| Crystal | Symmetry | Case | Functional | Computed VBM–CBM gap [eV] |
|---|---|---|---|---|
| MnB2SiO6 | R-3, #148 | - | PBEsol | 2.33 |
| IrLa4SeS2 | P2/m, #10 | - | v2-sregTM | 0.00 |
| BiFeTe | P21/c, #14 | - | WC | 0.23 |
| C12H12N2Te2 | P-1, #2 | under 6 GPa | HSE06+D3 | 1.79 |